| compound | system | method | remark | result |
|---|---|---|---|---|
| amorphous In-Ga-Zn-O (In:Ga:Zn = 2:3:1) | In atom (bonded to 6 O; 3.93 Å from the defect) at an O vacancy holding one H (charge -1; as H on metal; the missing O was bonded to 2 In, 1 Ga and 1 Zn; nearest metals In at 1.7 Å, Zn at 2.2 Å, Ga at 2.3 Å, In at 3.1 Å and Ga at 3.4 Å) | LAK on r²SCAN geometries | such values missed their lab check, which had only other elements; a learned potential made the glass; it may ionize in a larger cell; metals trap two of the electrons, and in HSE06 such forms are almost never as stable as charge +1 | quadrupole coupling C_Q of ¹¹⁵In 167 MHz |
| sphalerite zinc telluride | K at the Zn position | r²SCAN+rVV10 with HSE06 band edges | this method missed its lab check | highest stable charge 1 e; lowest stable charge -1 e |
| freestanding (001)-oriented ZrO$_{2}$ thin film 6 cation layers thick, cut from the ferroelectric orthorhombic Pca2_1 phase | 1×2 slab, polar c axis, OH⁻ and H⁺ adsorbed on the positive and negative faces respectively (2 each), 1 Zn-for-Zr substitution and 1 O vacancy, counts per 53 Å² cell, dopants mid-slab | LDA on r²SCAN+rVV10 geometries | not checked against measurements; the doped film is only metastable; includes a rearrangement of a face; sensitive to the arrangement of H; its sign can depend on which middle layer the dopants took | change on doping in the vacuum-level step (polarization's positive face minus polarization's negative face) -1.45 eV |
| rearranged form of fluorinated hexagonal La$_{2}$O$_{3}$(0001), with F, after replacing 5.0 O per nm² by 2 F each | reaction O(surface) + 2 HF(g) → 2 F(surface) + H2O(g), periodic surface cell, 1.20 nm² in area | rev-vdW-DF2//r²SCAN+rVV10 | not checked against measurements | mean reaction energy (from zero up to this coverage) -2.20 eV; mean reaction energy (from 3.3 per nm² up to this coverage) -2.34 eV |
| 4H-silicon carbide | pair made of Ge at the Si position and Be at the Si position, 4H polytype, charge -1, spin 1/2, on the hexagonal site of Si and the hexagonal site of Si, about C1 symmetry, nucleus: Be with 3 C at 1.83 to 1.84 Å, part of the defect, 2.23 Å from the atom with the most spin | PBEsol on HSE06 geometries | - | isotropic ⁹Be hyperfine coupling a -0.17 MHz; axial ⁹Be hyperfine coupling b (A∥ = a + 2b) -1.10 MHz; quadrupole coupling eQVzz/h of ⁹Be 1.41 MHz; net spin on the atom (in its Voronoi cell) 0.049 electrons |
| amorphous In-Ga-Zn oxide (In:Ga:Zn = 4:1:1) | O atom (bonded to 3 In and 1 Zn at 2.00 to 2.17 Å), defect-free, quenched sample 6 | r²SCAN with semicore states | such values missed their lab check; a learned potential made the glass | quadrupole coupling C_Q of ¹⁷O 1.92 MHz |
| amorphous In-Ga-Zn oxide (In:Ga:Zn = 3:1:1) | In atom (with a share of the trapped electrons; neighbours O at 2.12, 2.16, 2.18 and 2.44 Å; nearest metal Ga at 2.70 Å; 1.44 Å from the defect) at an O vacancy with one H 2.9 Å away (charge -1; as H on metal; the missing O was bonded to 2 In, 1 Ga and 1 Zn; the metals nearest to the vacant site are In at 1.4 Å, Ga at 1.7 Å, In at 2.5 Å, Zn at 2.5 Å and In at 3.6 Å) | DFT-r2SCAN | not checked against measurements; a learned potential made the glass; metals trap two of the electrons, and in HSE06 such forms are almost never as stable as charge +1; without the cell's charged background, about 0.2 eV higher per unit of positive charge; with the core hole its sign may differ | initial-state In 1s binding-energy shift (relative to its element's mean in the defect-free film) 0.24 eV; initial-state In 1s binding-energy shift (relative to the same atom without the defect) 0.59 eV |
| first transition state in the aqueous cleavage of the Si-P bond of SiF3-PH2 (a cluster model of phosphorus-doped silicon) by HF | 3 further explicit waters, etchant at 1 mol/L, associative path; at this point: Si-F forms and 2 H transfers | B3LYP-D4/C-PCM | - | Si-P distance (bond to the leaving group) 2.224 Å; magnitude of the imaginary frequency 116 cm-1; Si-F distance (forming bond) 2.482 Å; angle between the forming bond and the bond to the leaving group 77 degrees |